DFT results

r²SCAN+rVV10 gives SnAs2S2 in R-3m a cohesive energy of 3.45 eV/atom and a DOS at the Fermi level of 0.087 per eV per atom. DFT (r2SCAN) predicts that ScAsS in P3m1 has a cohesive energy of 4.74 eV/atom and a DOS at the Fermi level of 0.212 per eV per atom.